First-principles data

Y6IrO12 (R-3), +4.5% uniaxial strain along [0001] / DFT-HSE06 / magnetization M 0.16 μB/atom
Ba2Ga2MnO6 (R-3m) / DFT-HSE06 / magnetization M 0.27 μB/atom
CsGdSSe (P2/m) / DFT-PBEsol / magnetization M 1.75 μB/atom
CaO6RuSr2 (I4/m), -0.8% biaxial strain in the (001) plane / DFT-HSE06 / magnetization M 0.20 μB/atom
Co5Cu7 (Cmmm) / optB88-vdW / magnetization M 0.62 μB/atom
HfS6VZr (P3m1) / rev-vdW-DF2 / magnetization M 0.11 μB/atom
rutile manganese(IV) oxide, +1.5% biaxial strain in the (001) plane, other dimensions held / DFT-PBEsol / magnetization M 0.00 μB/atom
AlFe2Ti (P4/mmm) / DFT-r2SCAN / magnetization M 0.16 μB/atom [lab value: AlFe2Ti (phase not stated): saturation moment per atom 0.0275 μB (4.2 K)]
FeMnSi2Y (F222), I-4m2 order / DFT-PBEsol / magnetization M 0.55 μB/atom
NpSO5, sheet, +1.2% biaxial strain in its plane / PBEsol+U / magnetization M 0.14 μB/atom
Mn2Ga2Se5 (P-3m1) / BEEF-vdW (remark: not the ground state) / magnetization M 1.09 μB/atom
CsNpAgS3 (Cmcm), +1.2% biaxial strain in the (001) plane / LDA+SOC / magnetization M 0.42 μB/atom